* Pt(CO)(OH2)⁻ formation through loss of neutral CO in DEA to gaseous Pt(CO)2(OH2): ωB97M-V//ωB97X-D3(BJ) (remark: not checked against measurements) thermochemical threshold energy at 0 K 0.47 eV
* O vacancy near the interface of nitrided SiO2 on Si(001), 0.2 Å into the amorphous SiO2 from interface 1, total charge 0, reaction: Si-Si + H2 → Si-H + H-Si: RPBE (remark: one path at one site in one model; an end point may not be fully relaxed; not checked against measurements) energy of the initial state relative to the neutral site alone and H2 in the gas 0.96 eV, energy of the transition state relative to the neutral site alone and H2 in the gas 2.35 eV, energy of the final state relative to the neutral site alone and H2 in the gas 0.77 eV
* HexSH adsorbed on Ru(0001), with a quarter layer of O in hcp hollows (2×2), coverage 0.99 per nm², intact: rev-vdW-DF2 shortest bond from adsorbate S to surface Ru 2.41 Å
* AlN(0001) with a mixed 3:1 NH2:NH3 termination, one group on every top Al atom, reaction NH2* + aniline → NHPh* + NH3, 1.00 nm² surface unit cell: HSE06-D3(BJ)//r²SCAN+rVV10 (remark: not checked against measurements; other bonds change too; the polar slab has an unscreened field) reaction energy (from the separated reactants to the separated products) 0.28 eV, desorption energy of the gaseous product 0.32 eV
* In2O3 (amorphous), O atom (bonded to 4 In at 2.07 to 2.33 Å), quenched sample no. 4, free of defects: HSE06 on r²SCAN geometries (remark: such values missed their lab check; a learned potential made the glass) quadrupole coupling C_Q of ¹⁷O 1.57 MHz
* HNMe2 adsorbed on amorphous Al2O3 with 7.2 OH per nm², adsorbed without dissociation, 0.90/nm²: rev-vdW-DF2//r²SCAN+rVV10 (remark: not checked against measurements; one small patch, and a learned potential made the glass; the surface is metastable, as it has a lower form) adsorption energy (negative if bound) -1.38 eV
* isolated slab with 5 metal-atom layers built from bulk P21/c ZrO2 in the (-111) orientation, HF coverage of 1 per 44 Å² on each side: r²SCAN+rVV10 (remark: not checked against measurements) mean bond length in cation layer 1 (counted from the surface, mean of both faces) 2.139 Å, mean bond length in cation layer 2 (counted from the surface, mean of both faces) 2.145 Å, mean bond length in cation layer 3 (counted from the surface, mean of both faces) 2.143 Å
* amorphous MoO3 with 4.1 OH per nm² (a model of molybdenum's native oxide), reaction O-H* + Ru(EtCp)(NC4H4) → O-Ru(NC4H4)* + EtCpH (Ru(EtCp)(NC4H4) = (ethylcyclopentadienyl)(pyrrolyl)ruthenium), 1.46 nm² cell, gas at 10 Pa: transition-state theory on HSE06-D3(BJ)//r²SCAN+rVV10 (remark: r2SCAN+rVV10 missed its lab check on sticking probabilities; one patch of a glass that a learned potential made; with estimated vibrations) log10 of the rate constant of the reaction from the adsorbed state in s⁻¹ (250 °C) -1.8
* MoO(NH)(OH)Cl* → Mo(NH)(OH)Cl* + O* on the Mo/N-terminated β-Mo2N(001) surface: harmonic transition-state theory on RPBE//rev-vdW-DF2 (remark: the program warned about an electronic state) log10 of the forward rate constant in s⁻¹ (200 °C) 0.1, log10 of the forward rate constant in s⁻¹ (300 °C) 2.5, log10 of the forward rate constant in s⁻¹ (400 °C) 4.2, log10 of the backward rate constant in s⁻¹ (300 °C, per site at unit coverages) 10.6
* alpha-quartz SiO2 (space group P3221), C on O's site next to Ge on Si's site, charge 0, spin 1, about C1 symmetry, nucleus: O with 2 Si at 1.61 Å, 3.22 Å from the atom with the most spin: HSE06 principal ¹⁷O hyperfine value (smallest in size) -2.34 MHz, principal ¹⁷O hyperfine value (middle in size) -2.38 MHz, principal ¹⁷O hyperfine value (largest in size) -5.20 MHz, core-polarization part of the isotropic ¹⁷O hyperfine coupling 0.52 MHz
* gaseous CH2Br2, name: dibromomethane: ωB97X-D3(BJ) C-H distance (center to ligand) 1.084 Å, C-Br distance (center to ligand) 1.918 Å, Br-C-Br angle 113 degrees, Br-C-H angle 108 degrees, H-C-H angle 112 degrees
* electron-induced dipolar dissociation of gaseous WOCl2 into O⁻ and WCl2⁺: r²SCAN-D4//ωB97X-D3(BJ) (remark: not checked against measurements; a ground state's spin is unsure) thermochemical threshold energy at 0 K 14.26 eV
* Ca-Ta codoped zincblende AlN with 33.3% and 16.7% of the cations replaced, respectively, no applied stress, one SQS realization with cell contents Al24Ca16Ta8N48: LDA (remark: the same calculation in HSE06 missed its lab check) calculated band gap (counting any defect levels) 1.00 eV
* a free-standing (110) film of 8 cation layers cut from polar orthorhombic (Pca21) HfO2, polar axis c, with 1 × (O replaced by 2 F) on each face per 36 Å² cell: HSE06 on r²SCAN+rVV10 geometries (remark: not checked against measurements; the k-mesh can miss a band edge) ionisation energy (mean of both faces) 8.95 eV, electron affinity (mean of both faces) 3.03 eV, calculated band gap (counting any surface states) 5.92 eV
* YF3 surface with (010) orientation, ligand transfer F* + Hhfac → hfac* + HF, which hands hfac to a top Y atom (originally bonded to 8 F), surface unit cell of 1.66 nm²: r²SCAN+rVV10 Bader charge of the reacting F atom at the transition state -0.78 e, Bader charge of the reacting H atom at the transition state 0.76 e
* tetragonal (P42/nmc) ZrO2 doped with Mo on 12.5% of the cation sites and charge-compensating vacancies on 6.25% of the cation sites, no applied stress, one SQS realization with cell contents Zr26Mo4O64: r²SCAN+rVV10 (remark: the tetragonal cell is distorted, and is tetragonal only on average) mean Bader charge of Mo 2.83 e, mean Bader charge of Zr 2.70 e, mean Bader charge of O -1.27 e
* rutile TiO2 with 2 Sc for Ti and 1 O vacancy in 8 formula units, lowest arrangement found, (101) film clamped to the lattice of SnO2, space group P1, the ideal rutile cell's axes, single domain at 0 K and fixed strain: LDA (remark: the same calculation in r2SCAN+rVV10 missed its lab check; undoped rutile TiO2 comes out much too soft) lowest principal static permittivity 17.9, middle principal static permittivity 39.4, highest principal static permittivity 96.2
* silicon carbide (space group P6_3mc, #186), 4H structure, uniaxial strain ⊥ (11-20), zero transverse strain: r2SCAN volume change (at 18% tensile strain) 18.0 %, volume change (at 21% tensile strain) 21.0 %, volume change (at 24% tensile strain) 24.0 %, volume change (at 27% tensile strain) 27.0 %, volume change (at 30% tensile strain) 30.0 %, volume change (at 33% tensile strain) 33.0 %
* clean Si0.5Ge0.5(001)-2×1, band of the Si-H stretch of SiH bonded to two Ge and Si (one mode per cell) at the reacting site after the step GeH4(g) → GeH3* + H* (at the two atoms of one dimer (bare Si and bare Si)), 2.5 nm² supercell: rev-vdW-DF2 (remark: the product may have lower forms) mean length of the stretching bonds 1.507 Å
* perovskite CaTiO3 with 1 Ga substituting for Ti and 1 H interstitial per 8 formula units, most stable configuration found, fully relaxed, P1 symmetry, pseudocubic a ≤ b ≤ c, clamped single-domain values at 0 K: LDA (remark: the same calculation in r2SCAN+rVV10 missed its lab check; the cell is polar, so this may be a frozen ferroelectric's response; r2SCAN+rVV10 overestimates undoped CaTiO3's permittivity) mean static permittivity 103, static permittivity along a 74.1, static permittivity along b 102, static permittivity along c 133
* initially unpassivated copper (100) surface with iodine adsorbed to an areal density of 11.8 atoms/nm², surface unit cell of 1.01 nm²: r²SCAN+rVV10 (remark: a rebuilt layer, which a real surface needn't reach) mean Bader charge before the modification (lifted surface Cu bonded to 3 I of the added atoms) -0.02 e, mean Bader charge after the modification (lifted surface Cu bonded to 3 I of the added atoms) 0.38 e, mean length of the intact back bonds to Cu before the modification (lifted surface Cu bonded to 3 I of the added atoms) 2.516 Å, mean length of the intact back bonds to Cu after the modification (lifted surface Cu bonded to 3 I of the added atoms) 2.432 Å
* InGaZnO4 (amorphous), O atom (bonded to 1 In, 1 Ga and 2 Zn; 3.69 Å from the defect) at an O vacancy holding two H (charge +2; as one H on metal and a hydroxyl; the missing O was bonded to 2 In and 1 Ga; nearest metals Ga at 1.8 Å, In at 2.1 Å, In at 3.0 Å, Ga at 3.7 Å and Ga at 3.7 Å): HSE06 on r²SCAN geometries (remark: such values missed their lab check; a learned potential made the glass) quadrupole coupling C_Q of ¹⁷O -1.76 MHz
* CH3Br* on Si-terminated TiSi(210) (cell axes b < c < a): rev-vdW-DF2 (remark: this method missed its lab check) adsorption energy (negative if bound) -0.80 eV, formation energy (against CH4(g), HBr(g) and H2(g)) -0.04 eV
* formation of the MnO⁺/OH⁻ ion pair in electron collisions with free MnO(OH) molecules: CCSD(T)//ωB97X-D3(BJ) (remark: not checked against measurements) thermochemical threshold energy at 0 K 10.62 eV